Simulation summary

Co2NiPt3Si6 [Pm] by HSE06 (remark: doubtful: it includes the strain energy of another functional's geometry) -> CoNi2Si3–CoPt2Si3 mixing energy (P21/m endmembers as reference) 10.25 meV/atom